Relaxed structures from a DFT study of Ta(CH3O)5 adsorbed on N-terminated ε-TaN(10-11)

They can include metastable forms and reference structures, such as a clean host or a free molecule. Learned potentials proposed many of the starting structures, and made any amorphous part.

A slab (C5H15N84O5Ta85), relaxed in rev-vdW-DF2 with the first 98 atoms held:
194
Lattice="14.9646 0 0 -5.2147 13.088 0 0 0 27.5" pbc="T T F"
N 11.251 1.442 6
N 1.955 3.312 6
N 7.623 5.182 6
N -1.673 7.051 6
N 3.996 8.921 6
N 9.664 10.791 6
N 0.368 12.661 6
Ta 7.607 0.112 6.553
Ta 13.276 1.981 6.553
Ta 3.98 3.851 6.553
Ta 9.648 5.721 6.553
Ta 0.352 7.59 6.553
Ta 6.02 9.46 6.553
Ta -3.276 11.33 6.553
N 3.023 0.073 6.961
Ta 1.599 1.541 6.961
N 8.692 1.943 6.961
Ta 7.267 3.411 6.961
N -0.604 3.812 6.961
Ta -2.029 5.281 6.961
N 5.064 5.682 6.961
Ta 3.64 7.15 6.961
N 10.732 7.552 6.961
Ta 9.308 9.02 6.961
N 1.436 9.422 6.961
Ta 0.012 10.89 6.961
N 7.105 11.291 6.961
Ta 5.68 12.76 6.961
Ta 4.886 1.101 7.369
Ta 10.555 2.971 7.369
Ta 1.259 4.841 7.369
Ta 6.927 6.711 7.369
Ta -2.369 8.58 7.369
Ta 3.3 10.45 7.369
Ta 8.968 12.32 7.369
N -0.182 1.239 7.922
N 5.487 3.109 7.922
N 11.155 4.979 7.922
N 1.859 6.848 7.922
N 7.527 8.718 7.922
N -1.769 10.588 7.922
N 3.9 12.457 7.922
N 6.716 0.673 8.447
N 12.385 2.542 8.447
N 3.089 4.412 8.447
N 8.757 6.282 8.447
N -0.539 8.151 8.447
N 5.129 10.021 8.447
N -4.167 11.891 8.447
Ta 8.741 1.212 9
Ta -0.555 3.081 9
Ta 5.113 4.951 9
Ta 10.782 6.821 9
Ta 1.486 8.69 9
Ta 7.154 10.56 9
Ta -2.142 12.43 9
Ta 12.029 0.772 9.408
N 4.157 1.173 9.408
Ta 2.733 2.641 9.408
N 9.826 3.043 9.408
Ta 8.401 4.511 9.408
N 0.529 4.912 9.408
Ta -0.895 6.381 9.408
N 6.198 6.782 9.408
Ta 4.773 8.251 9.408
N -3.098 8.652 9.408
Ta 10.442 10.12 9.408
N 2.57 10.521 9.408
Ta 1.146 11.99 9.408
N 8.239 12.391 9.408
Ta 0.352 0.332 9.816
Ta 6.02 2.201 9.816
Ta 11.689 4.071 9.816
Ta 2.393 5.941 9.816
Ta 8.061 7.811 9.816
Ta -1.235 9.68 9.816
Ta 4.433 11.55 9.816
N 10.248 0.469 10.369
N 0.952 2.339 10.369
N 6.62 4.209 10.369
N 12.289 6.078 10.369
N 2.993 7.948 10.369
N 8.661 9.818 10.369
N -0.635 11.688 10.369
N 7.85 1.772 10.894
N -1.446 3.642 10.894
N 4.223 5.512 10.894
N 9.891 7.382 10.894
N 0.595 9.251 10.894
N 6.263 11.121 10.894
N -3.033 12.991 10.894
Ta 4.206 0.442 11.447
Ta 9.875 2.312 11.447
Ta 0.579 4.181 11.447
Ta 6.247 6.051 11.447
Ta -3.049 7.921 11.447
Ta 2.619 9.79 11.447
Ta 8.288 11.66 11.447
N 14.578 0.411 11.821
Ta 5.92 9.348 11.837
Ta 2.295 13.085 11.849
Ta 13.161 1.87 11.851
N 5.291 2.265 11.859
Ta 3.88 3.735 11.853
N 10.967 4.134 11.86
Ta 9.551 5.606 11.855
N 1.668 6.002 11.859
Ta 0.257 7.476 11.853
N 7.333 7.88 11.857
N -1.964 9.751 11.858
Ta -3.38 11.222 11.862
N 3.714 11.623 11.857
Ta 1.491 1.428 12.252
Ta 7.154 3.296 12.27
Ta 12.824 5.177 12.262
Ta 3.526 7.036 12.265
Ta 9.202 8.915 12.268
Ta -0.1 10.782 12.265
Ta 5.577 12.667 12.288
N 11.386 1.57 12.824
N 2.097 3.446 12.797
N 7.762 5.309 12.795
N -1.53 7.194 12.794
N 4.141 9.053 12.785
N 9.801 10.918 12.8
N 0.508 12.793 12.789
N 3.302 0.943 13.348
N 8.979 2.822 13.346
N -0.322 4.718 13.323
N 5.343 6.562 13.333
N 1.722 10.314 13.34
N 11.022 8.452 13.365
N 7.374 12.143 13.359
Ta 5.367 1.598 13.933
Ta 11.074 3.462 13.924
Ta 1.752 5.342 13.939
Ta 7.413 7.211 13.924
Ta -1.87 9.099 13.936
Ta 3.816 10.959 13.939
Ta 9.428 12.807 13.859
Ta -0.708 2.92 14.235
Ta 8.551 1.02 14.268
N 0.756 1.547 14.252
N 6.427 3.42 14.323
Ta 4.925 4.766 14.272
N 12.105 5.295 14.316
Ta 10.597 6.637 14.265
N 2.803 7.16 14.325
Ta 1.31 8.517 14.269
N 8.489 8.997 14.303
N -0.847 10.931 14.319
Ta -2.378 12.252 14.289
N 4.856 12.794 14.334
Ta 7.057 10.398 14.458
Ta 2.63 2.589 14.614
Ta 8.329 4.474 14.594
Ta -0.968 6.359 14.591
Ta 4.687 8.22 14.589
Ta 1.057 11.961 14.591
Ta 12.071 0.684 14.74
Ta 10.34 10.052 14.671
N 12.526 2.59 15.127
N 6.799 0.694 15.162
N 3.172 4.419 15.158
N 8.844 6.299 15.155
N -0.447 8.188 15.153
N 5.15 10.023 15.151
N -4.184 12.013 15.246
O 7.361 10.686 16.493
H 2.116 1.119 16.571
O 12.44 0.186 16.688
O 9.982 10.137 16.728
Ta 9.074 12.049 16.672
H 8.704 8.518 17.085
H 0.961 2.406 17.169
O 0.314 0.464 17.384
C 1.346 1.386 17.358
C 9.561 9.029 17.545
H 6.104 9.363 17.483
H 5.546 11.06 17.456
H 10.406 8.328 17.619
C 6.428 10.411 17.556
H 10.877 1.094 17.712
C 11.951 0.892 17.84
H 12.49 1.849 17.932
H 1.888 1.39 18.32
H 9.284 9.412 18.536
H 6.934 10.591 18.51
O 8.679 11.738 18.592
H 12.116 0.273 18.731
H -4.539 11.766 19.736
C 9.391 12.157 19.732
H 14.662 0.171 19.788
H 8.879 11.783 20.636

A slab (C5H15N84O5Ta85), relaxed in rev-vdW-DF2 with the first 98 atoms held:
194
Lattice="14.9646 0 0 -5.2147 13.088 0 0 0 27.5" pbc="T T F"
N 11.251 1.442 6
N 1.955 3.312 6
N 7.623 5.182 6
N -1.673 7.051 6
N 3.996 8.921 6
N 9.664 10.791 6
N 0.368 12.661 6
Ta 7.607 0.112 6.553
Ta 13.276 1.981 6.553
Ta 3.98 3.851 6.553
Ta 9.648 5.721 6.553
Ta 0.352 7.59 6.553
Ta 6.02 9.46 6.553
Ta -3.276 11.33 6.553
N 3.023 0.073 6.961
Ta 1.599 1.541 6.961
N 8.692 1.943 6.961
Ta 7.267 3.411 6.961
N -0.604 3.812 6.961
Ta -2.029 5.281 6.961
N 5.064 5.682 6.961
Ta 3.64 7.15 6.961
N 10.732 7.552 6.961
Ta 9.308 9.02 6.961
N 1.436 9.422 6.961
Ta 0.012 10.89 6.961
N 7.105 11.291 6.961
Ta 5.68 12.76 6.961
Ta 4.886 1.101 7.369
Ta 10.555 2.971 7.369
Ta 1.259 4.841 7.369
Ta 6.927 6.711 7.369
Ta -2.369 8.58 7.369
Ta 3.3 10.45 7.369
Ta 8.968 12.32 7.369
N -0.182 1.239 7.922
N 5.487 3.109 7.922
N 11.155 4.979 7.922
N 1.859 6.848 7.922
N 7.527 8.718 7.922
N -1.769 10.588 7.922
N 3.9 12.457 7.922
N 6.716 0.673 8.447
N 12.385 2.542 8.447
N 3.089 4.412 8.447
N 8.757 6.282 8.447
N -0.539 8.151 8.447
N 5.129 10.021 8.447
N -4.167 11.891 8.447
Ta 8.741 1.212 9
Ta -0.555 3.081 9
Ta 5.113 4.951 9
Ta 10.782 6.821 9
Ta 1.486 8.69 9
Ta 7.154 10.56 9
Ta -2.142 12.43 9
Ta 12.029 0.772 9.408
N 4.157 1.173 9.408
Ta 2.733 2.641 9.408
N 9.826 3.043 9.408
Ta 8.401 4.511 9.408
N 0.529 4.912 9.408
Ta -0.895 6.381 9.408
N 6.198 6.782 9.408
Ta 4.773 8.251 9.408
N -3.098 8.652 9.408
Ta 10.442 10.12 9.408
N 2.57 10.521 9.408
Ta 1.146 11.99 9.408
N 8.239 12.391 9.408
Ta 0.352 0.332 9.816
Ta 6.02 2.201 9.816
Ta 11.689 4.071 9.816
Ta 2.393 5.941 9.816
Ta 8.061 7.811 9.816
Ta -1.235 9.68 9.816
Ta 4.433 11.55 9.816
N 10.248 0.469 10.369
N 0.952 2.339 10.369
N 6.62 4.209 10.369
N 12.289 6.078 10.369
N 2.993 7.948 10.369
N 8.661 9.818 10.369
N -0.635 11.688 10.369
N 7.85 1.772 10.894
N -1.446 3.642 10.894
N 4.223 5.512 10.894
N 9.891 7.382 10.894
N 0.595 9.251 10.894
N 6.263 11.121 10.894
N -3.033 12.991 10.894
Ta 4.206 0.442 11.447
Ta 9.875 2.312 11.447
Ta 0.579 4.181 11.447
Ta 6.247 6.051 11.447
Ta -3.049 7.921 11.447
Ta 2.619 9.79 11.447
Ta 8.288 11.66 11.447
Ta 9.548 5.609 11.838
Ta 5.921 9.346 11.849
N -1.972 9.756 11.822
N 14.595 0.395 11.859
Ta 13.179 1.866 11.855
N 5.295 2.263 11.858
Ta 3.885 3.737 11.853
N 10.96 4.14 11.856
N 1.662 6.013 11.858
Ta 0.245 7.483 11.863
N 7.341 7.884 11.857
Ta -3.387 11.218 11.854
N 3.706 11.613 11.857
Ta 2.295 13.083 11.851
Ta 1.488 1.437 12.263
Ta 7.154 3.297 12.265
Ta 12.829 5.175 12.266
Ta 3.526 7.045 12.266
Ta 9.203 8.928 12.287
Ta -0.097 10.773 12.258
Ta 5.568 12.645 12.269
N 11.39 1.569 12.794
N 2.097 3.455 12.794
N 7.767 5.314 12.786
N -1.538 7.176 12.8
N 4.135 9.055 12.789
N 9.799 10.919 12.823
N 0.511 12.793 12.794
N 3.306 0.974 13.327
N 8.972 2.826 13.333
N 5.346 6.576 13.34
N 7.393 12.171 13.346
N -0.314 4.711 13.362
N 10.999 8.401 13.357
N 1.717 10.291 13.351
Ta 5.378 1.606 13.937
Ta 11.041 3.471 13.924
Ta 1.756 5.365 13.937
Ta 7.44 7.222 13.939
Ta -1.913 9.066 13.862
Ta 3.782 10.95 13.931
Ta 9.491 12.81 13.924
Ta -2.287 12.263 14.245
Ta 8.557 1.029 14.269
N 0.769 1.556 14.315
Ta -0.74 2.896 14.264
N 6.431 3.422 14.326
Ta 4.936 4.778 14.269
N 12.119 5.254 14.3
N 2.771 7.204 14.321
Ta 1.23 8.517 14.298
N 8.479 9.054 14.332
Ta 6.962 10.369 14.266
N -0.818 10.89 14.283
N 4.843 12.769 14.323
Ta 10.681 6.655 14.454
Ta 11.957 0.734 14.593
Ta 2.66 2.621 14.591
Ta 8.312 4.482 14.589
Ta 4.682 8.223 14.593
Ta 1.059 11.952 14.599
Ta -0.995 6.304 14.669
Ta 10.482 10.033 14.73
N -4.026 11.939 15.13
N 6.803 0.688 15.157
N 12.473 2.558 15.155
N 3.179 4.452 15.152
N 8.775 6.288 15.153
N -0.582 8.259 15.248
N 5.21 10.043 15.162
O 11.01 6.854 16.5
O -1.328 6.381 16.738
Ta -2.308 8.267 16.678
O 10.782 9.457 16.664
H 12.47 4.659 16.994
O -1.387 9.866 17.243
C -1.729 5.244 17.525
H 9.999 5.317 17.459
H 9.174 6.9 17.492
H -2.287 11.697 17.541
C 10.151 6.403 17.563
H 8.902 9.443 17.56
H -0.839 4.617 17.686
C 9.926 9.788 17.773
H 9.922 10.881 17.908
C -1.745 10.919 18.109
H -2.129 5.593 18.485
H 10.634 6.631 18.519
H -0.833 11.368 18.537
O -2.696 7.996 18.609
H 10.307 9.293 18.676
H -2.396 10.578 18.933
H -0.903 8.698 19.441
C -1.782 8.074 19.683
H -1.413 7.068 19.957
H -2.282 8.502 20.569

A slab (C5H15N84O5Ta85), relaxed in rev-vdW-DF2 with the first 98 atoms held:
194
Lattice="14.9646 0 0 -5.2147 13.088 0 0 0 27.5" pbc="T T F"
N 11.251 1.442 6
N 1.955 3.312 6
N 7.623 5.182 6
N -1.673 7.051 6
N 3.996 8.921 6
N 9.664 10.791 6
N 0.368 12.661 6
Ta 7.607 0.112 6.553
Ta 13.276 1.981 6.553
Ta 3.98 3.851 6.553
Ta 9.648 5.721 6.553
Ta 0.352 7.59 6.553
Ta 6.02 9.46 6.553
Ta -3.276 11.33 6.553
N 3.023 0.073 6.961
Ta 1.599 1.541 6.961
N 8.692 1.943 6.961
Ta 7.267 3.411 6.961
N -0.604 3.812 6.961
Ta -2.029 5.281 6.961
N 5.064 5.682 6.961
Ta 3.64 7.15 6.961
N 10.732 7.552 6.961
Ta 9.308 9.02 6.961
N 1.436 9.422 6.961
Ta 0.012 10.89 6.961
N 7.105 11.291 6.961
Ta 5.68 12.76 6.961
Ta 4.886 1.101 7.369
Ta 10.555 2.971 7.369
Ta 1.259 4.841 7.369
Ta 6.927 6.711 7.369
Ta -2.369 8.58 7.369
Ta 3.3 10.45 7.369
Ta 8.968 12.32 7.369
N -0.182 1.239 7.922
N 5.487 3.109 7.922
N 11.155 4.979 7.922
N 1.859 6.848 7.922
N 7.527 8.718 7.922
N -1.769 10.588 7.922
N 3.9 12.457 7.922
N 6.716 0.673 8.447
N 12.385 2.542 8.447
N 3.089 4.412 8.447
N 8.757 6.282 8.447
N -0.539 8.151 8.447
N 5.129 10.021 8.447
N -4.167 11.891 8.447
Ta 8.741 1.212 9
Ta -0.555 3.081 9
Ta 5.113 4.951 9
Ta 10.782 6.821 9
Ta 1.486 8.69 9
Ta 7.154 10.56 9
Ta -2.142 12.43 9
Ta 12.029 0.772 9.408
N 4.157 1.173 9.408
Ta 2.733 2.641 9.408
N 9.826 3.043 9.408
Ta 8.401 4.511 9.408
N 0.529 4.912 9.408
Ta -0.895 6.381 9.408
N 6.198 6.782 9.408
Ta 4.773 8.251 9.408
N -3.098 8.652 9.408
Ta 10.442 10.12 9.408
N 2.57 10.521 9.408
Ta 1.146 11.99 9.408
N 8.239 12.391 9.408
Ta 0.352 0.332 9.816
Ta 6.02 2.201 9.816
Ta 11.689 4.071 9.816
Ta 2.393 5.941 9.816
Ta 8.061 7.811 9.816
Ta -1.235 9.68 9.816
Ta 4.433 11.55 9.816
N 10.248 0.469 10.369
N 0.952 2.339 10.369
N 6.62 4.209 10.369
N 12.289 6.078 10.369
N 2.993 7.948 10.369
N 8.661 9.818 10.369
N -0.635 11.688 10.369
N 7.85 1.772 10.894
N -1.446 3.642 10.894
N 4.223 5.512 10.894
N 9.891 7.382 10.894
N 0.595 9.251 10.894
N 6.263 11.121 10.894
N -3.033 12.991 10.894
Ta 4.206 0.442 11.447
Ta 9.875 2.312 11.447
Ta 0.579 4.181 11.447
Ta 6.247 6.051 11.447
Ta -3.049 7.921 11.447
Ta 2.619 9.79 11.447
Ta 8.288 11.66 11.447
Ta 13.178 1.867 11.849
N 5.282 2.28 11.821
Ta -3.376 11.218 11.837
Ta 7.504 0.004 11.862
N 14.597 0.405 11.857
Ta 3.865 3.739 11.851
N 10.96 4.135 11.859
Ta 9.549 5.604 11.853
N 1.671 6.004 11.86
Ta 0.255 7.476 11.855
N 7.336 7.872 11.859
Ta 5.926 9.346 11.853
N -1.963 9.749 11.857
N 3.704 11.62 11.858
Ta 1.495 1.449 12.288
Ta 7.159 3.297 12.252
Ta 12.823 5.166 12.27
Ta 3.528 7.046 12.262
Ta 9.195 8.906 12.265
Ta -0.093 10.785 12.268
Ta 5.569 12.651 12.265
N 11.391 1.575 12.789
N 2.089 3.439 12.824
N 7.765 5.315 12.797
N -1.534 7.179 12.795
N 4.138 9.063 12.794
N 9.809 10.922 12.785
N 0.505 12.787 12.801
N 8.971 2.813 13.348
N -0.318 4.692 13.346
N 5.346 6.587 13.323
N 11.012 8.432 13.333
N 7.39 12.184 13.34
N 3.292 0.924 13.359
N 1.726 10.322 13.365
Ta 5.346 1.588 13.86
Ta 11.035 3.467 13.933
Ta 1.778 5.331 13.924
Ta 7.42 7.212 13.939
Ta -1.883 9.081 13.924
Ta 3.799 10.969 13.936
Ta 9.484 12.829 13.939
Ta 4.959 4.789 14.235
Ta 8.504 1.033 14.289
N 0.774 1.575 14.333
Ta -0.746 2.89 14.268
N 6.424 3.416 14.252
N 12.095 5.29 14.323
Ta 10.593 6.636 14.272
N 2.809 7.165 14.316
Ta 1.301 8.507 14.265
N 8.471 9.03 14.325
Ta 6.978 10.386 14.269
N -0.806 10.866 14.302
N 4.821 12.8 14.319
Ta -2.238 12.267 14.459
Ta 11.94 0.743 14.591
Ta 8.298 4.459 14.614
Ta -0.967 6.343 14.594
Ta 4.701 8.229 14.591
Ta 10.355 10.09 14.589
Ta 2.774 2.553 14.738
Ta 1.045 11.921 14.671
N 3.229 4.459 15.128
N 6.698 0.794 15.244
N 12.467 2.564 15.162
N 8.841 6.289 15.158
N -0.452 8.168 15.155
N 5.222 10.058 15.153
N -4.146 11.893 15.151
O -1.93 12.535 16.495
H 7.78 2.983 16.575
Ta 4.987 0.825 16.674
O 3.134 2.04 16.682
O 0.692 12.007 16.729
H -0.572 10.378 17.092
H 6.623 4.268 17.174
O 5.979 2.325 17.387
C 7.01 3.248 17.362
C 0.283 10.897 17.549
H -3.163 11.181 17.474
H -3.745 12.87 17.471
H 1.134 10.204 17.622
C -2.853 12.233 17.559
H 1.514 2.855 17.698
C 2.597 2.708 17.836
H 3.085 3.69 17.943
H 7.551 3.252 18.325
H 0.005 11.279 18.54
H -2.346 12.408 18.513
O 4.585 0.516 18.592
H 2.783 2.089 18.723
C 5.273 0.959 19.738
H 6.315 0.59 19.758
H 5.306 2.062 19.785
H 4.757 0.582 20.637

A slab (C5H15N84O5Ta85), relaxed in rev-vdW-DF2 with the first 98 atoms held:
194
Lattice="14.9646 0 0 -5.2147 13.088 0 0 0 27.5" pbc="T T F"
N 11.251 1.442 6
N 1.955 3.312 6
N 7.623 5.182 6
N -1.673 7.051 6
N 3.996 8.921 6
N 9.664 10.791 6
N 0.368 12.661 6
Ta 7.607 0.112 6.553
Ta 13.276 1.981 6.553
Ta 3.98 3.851 6.553
Ta 9.648 5.721 6.553
Ta 0.352 7.59 6.553
Ta 6.02 9.46 6.553
Ta -3.276 11.33 6.553
N 3.023 0.073 6.961
Ta 1.599 1.541 6.961
N 8.692 1.943 6.961
Ta 7.267 3.411 6.961
N -0.604 3.812 6.961
Ta -2.029 5.281 6.961
N 5.064 5.682 6.961
Ta 3.64 7.15 6.961
N 10.732 7.552 6.961
Ta 9.308 9.02 6.961
N 1.436 9.422 6.961
Ta 0.012 10.89 6.961
N 7.105 11.291 6.961
Ta 5.68 12.76 6.961
Ta 4.886 1.101 7.369
Ta 10.555 2.971 7.369
Ta 1.259 4.841 7.369
Ta 6.927 6.711 7.369
Ta -2.369 8.58 7.369
Ta 3.3 10.45 7.369
Ta 8.968 12.32 7.369
N -0.182 1.239 7.922
N 5.487 3.109 7.922
N 11.155 4.979 7.922
N 1.859 6.848 7.922
N 7.527 8.718 7.922
N -1.769 10.588 7.922
N 3.9 12.457 7.922
N 6.716 0.673 8.447
N 12.385 2.542 8.447
N 3.089 4.412 8.447
N 8.757 6.282 8.447
N -0.539 8.151 8.447
N 5.129 10.021 8.447
N -4.167 11.891 8.447
Ta 8.741 1.212 9
Ta -0.555 3.081 9
Ta 5.113 4.951 9
Ta 10.782 6.821 9
Ta 1.486 8.69 9
Ta 7.154 10.56 9
Ta -2.142 12.43 9
Ta 12.029 0.772 9.408
N 4.157 1.173 9.408
Ta 2.733 2.641 9.408
N 9.826 3.043 9.408
Ta 8.401 4.511 9.408
N 0.529 4.912 9.408
Ta -0.895 6.381 9.408
N 6.198 6.782 9.408
Ta 4.773 8.251 9.408
N -3.098 8.652 9.408
Ta 10.442 10.12 9.408
N 2.57 10.521 9.408
Ta 1.146 11.99 9.408
N 8.239 12.391 9.408
Ta 0.352 0.332 9.816
Ta 6.02 2.201 9.816
Ta 11.689 4.071 9.816
Ta 2.393 5.941 9.816
Ta 8.061 7.811 9.816
Ta -1.235 9.68 9.816
Ta 4.433 11.55 9.816
N 10.248 0.469 10.369
N 0.952 2.339 10.369
N 6.62 4.209 10.369
N 12.289 6.078 10.369
N 2.993 7.948 10.369
N 8.661 9.818 10.369
N -0.635 11.688 10.369
N 7.85 1.772 10.894
N -1.446 3.642 10.894
N 4.223 5.512 10.894
N 9.891 7.382 10.894
N 0.595 9.251 10.894
N 6.263 11.121 10.894
N -3.033 12.991 10.894
Ta 4.206 0.442 11.447
Ta 9.875 2.312 11.447
Ta 0.579 4.181 11.447
Ta 6.247 6.051 11.447
Ta -3.049 7.921 11.447
Ta 2.619 9.79 11.447
Ta 8.288 11.66 11.447
N 14.578 0.41 11.821
Ta 5.92 9.348 11.837
Ta 2.295 13.085 11.849
Ta 13.161 1.87 11.851
N 5.291 2.265 11.859
Ta 3.88 3.735 11.853
N 10.967 4.135 11.86
Ta 9.551 5.606 11.855
N 1.668 6.002 11.859
Ta 0.257 7.476 11.853
N 7.333 7.88 11.857
N -1.964 9.751 11.858
Ta -3.38 11.222 11.862
N 3.714 11.623 11.857
Ta 1.491 1.427 12.252
Ta 7.154 3.296 12.27
Ta 12.824 5.177 12.262
Ta 3.526 7.036 12.266
Ta 9.203 8.915 12.268
Ta -0.1 10.782 12.265
Ta 5.576 12.667 12.288
N 11.386 1.57 12.824
N 2.097 3.446 12.797
N 7.762 5.309 12.795
N -1.53 7.194 12.794
N 4.141 9.053 12.786
N 9.801 10.918 12.801
N 0.508 12.793 12.789
N 3.302 0.944 13.348
N 8.978 2.822 13.346
N -0.323 4.718 13.323
N 5.343 6.563 13.333
N 1.722 10.314 13.34
N 11.022 8.452 13.365
N 7.374 12.143 13.359
Ta 5.366 1.598 13.933
Ta 11.074 3.462 13.924
Ta 1.752 5.342 13.939
Ta 7.413 7.211 13.924
Ta -1.87 9.099 13.936
Ta 3.815 10.959 13.939
Ta 9.428 12.806 13.86
Ta -0.709 2.919 14.235
Ta 8.551 1.02 14.268
N 0.756 1.547 14.252
N 6.427 3.42 14.323
Ta 4.925 4.766 14.272
N 12.105 5.295 14.316
Ta 10.597 6.637 14.265
N 2.803 7.16 14.325
Ta 1.31 8.517 14.269
N 8.49 8.996 14.303
N -0.847 10.931 14.319
Ta -2.378 12.252 14.289
N 4.856 12.794 14.333
Ta 7.058 10.398 14.459
Ta 2.629 2.589 14.614
Ta 8.329 4.474 14.594
Ta -0.968 6.359 14.591
Ta 4.687 8.22 14.589
Ta 1.057 11.961 14.591
Ta 12.07 0.683 14.737
Ta 10.341 10.052 14.671
N 12.525 2.59 15.127
N 6.798 0.694 15.162
N 3.172 4.419 15.158
N 8.845 6.298 15.155
N -0.447 8.188 15.153
N 5.15 10.023 15.151
N -4.184 12.013 15.245
O 7.366 10.67 16.495
H 2.111 1.118 16.577
O 12.431 0.173 16.682
O 9.987 10.138 16.729
Ta 9.069 12.045 16.673
H 8.72 8.512 17.098
H 0.951 2.405 17.166
O 0.307 0.462 17.385
C 1.337 1.386 17.36
H 6.13 9.32 17.475
H 5.553 11.011 17.472
H 10.428 8.333 17.62
C 9.579 9.029 17.55
C 6.443 10.37 17.559
H 10.829 1.042 17.681
C 11.901 0.846 17.836
H 12.429 1.804 17.968
H 1.875 1.394 18.325
H 9.307 9.413 18.543
H 6.951 10.544 18.513
O 8.672 11.737 18.592
H 12.045 0.206 18.716
C 9.329 12.212 19.743
H 14.56 0.228 19.771
H -4.589 11.858 19.791
H 8.8 11.843 20.639

A slab (C5H15N84O5Ta85), relaxed in rev-vdW-DF2 with the first 98 atoms held:
194
Lattice="14.9646 0 0 -5.2147 13.088 0 0 0 27.5" pbc="T T F"
N 11.251 1.442 6
N 1.955 3.312 6
N 7.623 5.182 6
N -1.673 7.051 6
N 3.996 8.921 6
N 9.664 10.791 6
N 0.368 12.661 6
Ta 7.607 0.112 6.553
Ta 13.276 1.981 6.553
Ta 3.98 3.851 6.553
Ta 9.648 5.721 6.553
Ta 0.352 7.59 6.553
Ta 6.02 9.46 6.553
Ta -3.276 11.33 6.553
N 3.023 0.073 6.961
Ta 1.599 1.541 6.961
N 8.692 1.943 6.961
Ta 7.267 3.411 6.961
N -0.604 3.812 6.961
Ta -2.029 5.281 6.961
N 5.064 5.682 6.961
Ta 3.64 7.15 6.961
N 10.732 7.552 6.961
Ta 9.308 9.02 6.961
N 1.436 9.422 6.961
Ta 0.012 10.89 6.961
N 7.105 11.291 6.961
Ta 5.68 12.76 6.961
Ta 4.886 1.101 7.369
Ta 10.555 2.971 7.369
Ta 1.259 4.841 7.369
Ta 6.927 6.711 7.369
Ta -2.369 8.58 7.369
Ta 3.3 10.45 7.369
Ta 8.968 12.32 7.369
N -0.182 1.239 7.922
N 5.487 3.109 7.922
N 11.155 4.979 7.922
N 1.859 6.848 7.922
N 7.527 8.718 7.922
N -1.769 10.588 7.922
N 3.9 12.457 7.922
N 6.716 0.673 8.447
N 12.385 2.542 8.447
N 3.089 4.412 8.447
N 8.757 6.282 8.447
N -0.539 8.151 8.447
N 5.129 10.021 8.447
N -4.167 11.891 8.447
Ta 8.741 1.212 9
Ta -0.555 3.081 9
Ta 5.113 4.951 9
Ta 10.782 6.821 9
Ta 1.486 8.69 9
Ta 7.154 10.56 9
Ta -2.142 12.43 9
Ta 12.029 0.772 9.408
N 4.157 1.173 9.408
Ta 2.733 2.641 9.408
N 9.826 3.043 9.408
Ta 8.401 4.511 9.408
N 0.529 4.912 9.408
Ta -0.895 6.381 9.408
N 6.198 6.782 9.408
Ta 4.773 8.251 9.408
N -3.098 8.652 9.408
Ta 10.442 10.12 9.408
N 2.57 10.521 9.408
Ta 1.146 11.99 9.408
N 8.239 12.391 9.408
Ta 0.352 0.332 9.816
Ta 6.02 2.201 9.816
Ta 11.689 4.071 9.816
Ta 2.393 5.941 9.816
Ta 8.061 7.811 9.816
Ta -1.235 9.68 9.816
Ta 4.433 11.55 9.816
N 10.248 0.469 10.369
N 0.952 2.339 10.369
N 6.62 4.209 10.369
N 12.289 6.078 10.369
N 2.993 7.948 10.369
N 8.661 9.818 10.369
N -0.635 11.688 10.369
N 7.85 1.772 10.894
N -1.446 3.642 10.894
N 4.223 5.512 10.894
N 9.891 7.382 10.894
N 0.595 9.251 10.894
N 6.263 11.121 10.894
N -3.033 12.991 10.894
Ta 4.206 0.442 11.447
Ta 9.875 2.312 11.447
Ta 0.579 4.181 11.447
Ta 6.247 6.051 11.447
Ta -3.049 7.921 11.447
Ta 2.619 9.79 11.447
Ta 8.288 11.66 11.447
N 5.297 2.264 11.843
Ta 3.879 3.733 11.845
N 10.963 4.141 11.847
Ta 5.927 9.338 11.848
Ta 2.307 13.085 11.848
N 14.581 0.407 11.862
Ta 13.175 1.877 11.862
Ta 9.549 5.607 11.85
N 1.667 6.001 11.863
Ta 0.255 7.474 11.855
N 7.343 7.866 11.851
N -1.961 9.75 11.866
Ta -3.369 11.226 11.86
N 3.715 11.611 11.859
Ta 1.495 1.423 12.287
Ta 7.159 3.3 12.259
Ta 12.823 5.173 12.27
Ta 3.523 7.039 12.264
Ta 9.2 8.907 12.263
Ta -0.099 10.783 12.276
Ta 5.563 12.651 12.267
N 11.387 1.577 12.796
N 2.093 3.437 12.795
N 7.762 5.313 12.79
N -1.533 7.186 12.8
N 4.134 9.053 12.794
N 9.798 10.936 12.794
N 0.526 12.791 12.781
N 3.332 0.932 13.334
N 8.97 2.841 13.326
N -0.33 4.675 13.349
N 5.343 6.578 13.33
N 11.021 8.459 13.338
N 1.723 10.307 13.332
N 7.358 12.156 13.383
Ta 5.405 1.591 13.91
Ta 11.042 3.47 13.917
Ta 1.77 5.324 13.942
Ta 7.425 7.209 13.931
Ta -1.866 9.103 13.947
Ta 3.787 10.954 13.928
Ta 9.383 12.77 13.904
Ta 4.948 4.768 14.245
Ta 6.96 10.315 14.225
Ta 8.565 1.054 14.271
N 0.762 1.494 14.326
N 6.446 3.415 14.321
N 12.092 5.308 14.32
Ta 10.6 6.656 14.272
N 2.799 7.165 14.319
Ta 1.296 8.514 14.273
N 8.499 9.005 14.327
N 4.835 12.771 14.325
Ta -0.703 2.952 14.428
N -0.759 10.899 14.373
Ta -2.257 12.307 14.409
Ta 11.864 0.757 14.636
Ta 8.318 4.485 14.594
Ta -0.968 6.337 14.6
Ta 4.696 8.214 14.587
Ta 10.365 10.088 14.578
Ta 1.075 11.957 14.591
Ta 2.737 2.552 14.652
N 12.424 2.606 15.147
N 3.23 4.459 15.135
N 6.815 0.704 15.161
N 8.848 6.303 15.162
N -0.453 8.167 15.164
N 5.214 10.043 15.152
N -4.196 11.964 15.267
O 8.239 13.06 15.819
Ta 1.172 0.616 16.346
O -0.159 2.247 16.5
O -2.237 12.525 16.587
O 2.541 2.136 16.675
H 6.897 11.693 16.698
C 7.884 12.163 16.885
H 8.64 11.365 16.976
H 4.586 0.701 17.051
H -0.348 12.021 17.24
C -1.091 12.836 17.36
H 13.025 2.425 17.558
H 1.763 3.843 17.592
C -0.873 2.683 17.657
H -0.793 3.78 17.745
C 2.511 3.06 17.779
H 7.846 12.723 17.832
H 3.505 3.521 17.86
O 0.72 0.072 18.141
H -1.361 12.888 18.428
H -0.455 2.208 18.556
H 2.268 2.508 18.699
H -3.417 11.484 18.728
C -4.053 12.28 19.152
H 10.04 11.818 19.646
H -3.476 12.828 19.918
